First-principles data

1. Ca2FeCo3Si2P2 (C2), -1.2% biaxial strain parallel to (001): r²SCAN maximum first-shell Fe–neighbour separation r_max 2.229 angstrom, perpendicular strain ε⊥ along the (001) normal 0.498 %